Task: estimate the DFT (PBEsol) result for a random distribution of Ag on the Al sublattice of copper dialuminide in I4/mcm (defect-to-lattice-site ratio 2.9:100, corresponding to 4% of the aluminum positions).
Answer: minimum Ag–Ag nearest-neighbor distance 3.13 Å, closest Ag···Cu contact 2.65 Å, closest Ag···Al contact 2.65 Å, minimum Cu–Cu nearest-neighbor distance 2.38 Å, closest Cu···Al contact 2.48 Å and minimum Al–Al nearest-neighbor distance 2.68 Å